Simulation summary

| Crystal | Space group | Case | Functional | Nearest-neighbor distance of Cu in bulk, q = 0 [Å] | Lowdin charge of Cu, bulk defect in charge state 0 [e] | Hirshfeld μ(Cu), bulk site, charge state 0 [μB] | ΔV$_{rel}$ (bulk, q = 0) [Å³] |
|---|---|---|---|---|---|---|---|
| SiC | F-43m | Cu on Si's site at the Si core of the 90° Shockley partial, Burgers vector 1/6⟨112⟩, line along ⟨110⟩, glide plane (111), core structure: glide set, with the double-period reconstruction, one defect per 12.3 Å of line | r²SCAN | 2.00 | 1.11 | 0.74 | 3.1 |